Calculated properties

At the hybrid DFT (HSE06) level, Mo5CrTa4C4N6 (P3m1, no. 156) (distant dopant pair) (remark: doubtful: it includes the strain energy of another functional's geometry) shows an interaction energy of the pair (negative for attraction) of 0.207 eV. At the rVV10 level, As14Be2Te19 (P1, no. 1) (dopants on nearby sites) (remark: doubtful: the cells may differ in a second way, such as a distortion that only some of them made, so their differences needn't come from the stated change) shows an interaction energy of the pair (negative for attraction) of -2.018 eV. According to LAK, PbMg7Ge4 (Cm, no. 8) (distant dopant pair) (remark: doubtful: it includes the strain energy of another functional's geometry) has an interaction energy of the pair (negative for attraction) of -1.363 eV. At the PET-MAD-S 1.6+D3(BJ) (machine-learned potential) level, Cd4Zn3SeS6 (C2) (close pair) shows an interaction energy of the pair (negative for attraction) of -0.011 eV. According to PET-OMAD-S (machine-learned potential), Ti5Ca3SbO12 (Cm, no. 8) (dopants on nearby sites) has an interaction energy of the pair (negative for attraction) of -0.903 eV. According to hybrid DFT (HSE06), Na6P2SbSe7 (Cm, no. 8) (dopants on nearby sites) (remark: doubtful: it includes the strain energy of another functional's geometry) has an interaction energy of the pair (negative for attraction) of -1.366 eV. According to DFT (PBEsol), Al7In4GeP12 (P1, no. 1) (intermediate pair configuration) (remark: doubtful: the reference from which the result counts may be unsound) has an interaction energy of the pair (negative for attraction) of -0.165 eV. According to BEEF-vdW, BiPt8PdSc2 (Cm, no. 8) (dopants on nearby sites) (remark: doubtful: it includes the strain energy of another functional's geometry) has an interaction energy of the pair (negative for attraction) of -0.240 eV. According to PET-MAD-S 1.6 (machine-learned potential), TaMo3Se7Cl (P1) (middle pair) (remark: doubtful: it includes the strain energy of another functional's geometry) has an interaction energy of the pair (negative for attraction) of 0.299 eV. At the DFT (PBEsol) level, Li9Cs6S2Br13 (P1, no. 1) (intermediate pair configuration) shows an interaction energy of the pair (negative for attraction) of -1.954 eV. According to hybrid DFT (HSE06), Nb16Mg2C9 (C2/m, no. 12) (dopants on nearby sites) (remark: doubtful: it includes the strain energy of another functional's geometry) has an interaction energy of the pair (negative for attraction) of -0.524 eV. At the hybrid DFT (HSE06) level, GaAl15Ti4Hf4 (Cm, no. 8) (distant dopant pair) (remark: doubtful: it includes the strain energy of another functional's geometry) shows an interaction energy of the pair (negative for attraction) of -0.010 eV. According to r²SCAN+rVV10, Sn4Pb4Se2SbTe5 (R3m, no. 160) (intermediate pair configuration) has an interaction energy of the pair (negative for attraction) of 0.185 eV. At the MACE-MPA-0 (machine-learned potential) level, Sr2TaNb4CO8 (Imma) (close pair) shows an interaction energy of the pair (negative for attraction) of 0.754 eV. At the DFT (PBEsol) level, W9Tl2Si16 (P1) (far pair) (remark: doubtful) shows an interaction energy of the pair (negative for attraction) of -0.322 eV. At the DFT (r2SCAN) level, Ir7CdV8 (C2/m, no. 12) (distant dopant pair) (remark: doubtful: the cell, or its vacuum, may be too small for this result) shows an interaction energy of the pair (negative for attraction) of 0.350 eV. According to DFT (PBEsol), WAu9Sn2 (P1) (close pair) (remark: doubtful: the reference from which the result counts may be unsound) has an interaction energy of the pair (negative for attraction) of -1.370 eV. At the HISS level, FeCo11Ni3Cu3 (Cm) (close pair) (remark: doubtful: it includes the strain energy of another functional's geometry) shows an interaction energy of the pair (negative for attraction) of -1.291 eV. At the DFT (r2SCAN) level, PdIn7Sb8 (Cm, no. 8) (dopants on nearby sites) (remark: doubtful) shows an interaction energy of the pair (negative for attraction) of -0.053 eV. At the OFR2 level, SnCuY3SeS6 (P1, no. 1) (intermediate pair configuration) (remark: doubtful: it includes the strain energy of another functional's geometry) shows an interaction energy of the pair (negative for attraction) of -0.042 eV. According to EAM (force field), Ti4TaW13 (Cm) (far pair) (remark: doubtful: the cells may differ in a second way, such as a distortion that only some of them made, so their differences needn't come from the stated change) has an interaction energy of the pair (negative for attraction) of 0.078 eV. At the PET-OMat-S (machine-learned potential) level, Sn2Si6C2Ge5P (P1, no. 1) (dopants on nearby sites) shows an interaction energy of the pair (negative for attraction) of 0.151 eV. At the HISS level, Y7TaIr6Au2 (I4mm) (close pair) (remark: doubtful: it includes the strain energy of another functional's geometry) shows an interaction energy of the pair (negative for attraction) of -0.740 eV. According to DFT (r2SCAN), Zr5TaAsN5 (P1) (middle pair) (remark: doubtful: the reference from which the result counts may be unsound) has an interaction energy of the pair (negative for attraction) of -1.132 eV. According to MACE-MPA-0 (machine-learned potential), CdAl8Mn3Si (P1, no. 1) (dopants on nearby sites) has an interaction energy of the pair (negative for attraction) of 0.136 eV. According to hybrid DFT (HSE06), Nb2Zr4Hf2CN7 (C2/m, no. 12) (intermediate pair configuration) (remark: doubtful: it includes the strain energy of another functional's geometry) has an interaction energy of the pair (negative for attraction) of 0.097 eV. At the DFT (LDA) level, Al10Ag5Cd (Imm2, no. 44) (intermediate pair configuration) (remark: doubtful: it includes the strain energy of another functional's geometry) shows an interaction energy of the pair (negative for attraction) of -0.027 eV. At the hybrid DFT (HSE06) level, Mo3Sc15N16F2 (P-1, no. 2) (dopants on nearby sites) (remark: doubtful: it includes the strain energy of another functional's geometry) shows an interaction energy of the pair (negative for attraction) of 0.925 eV. At the hybrid DFT (HSE06) level, Mo15Si2Sb10 (Cm, no. 8) (dopants on nearby sites) (remark: doubtful: it includes the strain energy of another functional's geometry) shows an interaction energy of the pair (negative for attraction) of -0.095 eV. At the MACE-MPA-0+D3(BJ) (machine-learned potential) level, Cu13Ti2Sc11O26 (P1, no. 1) (distant dopant pair) (remark: doubtful: the cells may differ in a second way, such as a distortion that only some of them made, so their differences needn't come from the stated change) shows an interaction energy of the pair (negative for attraction) of 0.270 eV. At the mBEEF level, Y3LaCa4Te7S (C2/m, no. 12) (intermediate pair configuration) (remark: doubtful: it includes the strain energy of another functional's geometry) shows an interaction energy of the pair (negative for attraction) of 0.192 eV. At the vdW-DF3-opt1 level, Zr2Ta2Se7S (P3m1) (far pair) (remark: doubtful: it includes the strain energy of another functional's geometry) shows an interaction energy of the pair (negative for attraction) of -0.110 eV.